First-principles data

## beta-Si3N4 (space group P63/m), iron replacing silicon, charge -1, spin 5/2, about Cs symmetry, nucleus: Si with 4 N at 1.68 to 1.75 Å, 3.05 Å from the atom with the most spin, mean of 2 alike
r2SCAN on HSE06 geometries results
net spin on the atom (in its Voronoi cell): 0.016 electrons